reaction SiH3SiH* → SiH3* + SiH* on Si-terminated IrSi(011) (axes b < a < c); r2SCAN+rVV10//rev-vdW-DF2 (remark: not checked against measurements); reaction energy (each species adsorbed separately): -1.10 eV
amorphous Si3N4 slab terminated by NH2 (4.3 nm⁻²) and NH (4.3 nm⁻²), Hf atom (in Br3Hf; bonded to 3 Br, and to 2 N of the surface) of reacted HfBr4 (split into Br3Hf (on N) and Br (on Si)), adsorbate coverage of 0.86 per nm²; r2SCAN ΔSCF on r2SCAN+rVV10 geometries (remark: not checked against measurements; one small patch, and a learned potential made the glass; the surface is metastable, as it has a lower form; other products may be lower; less sure, as electrons probably drifted into a level that the hole pulls down; less sure for a transition metal in a compound); core-level Hf 4f7/2 binding-energy shift (relative to Hf bonded to 4 Br in gaseous HfBr4): -2.89 eV; final-state (screening) part of the Hf 4f7/2 shift (relative to Hf bonded to 4 Br in gaseous HfBr4): -1.12 eV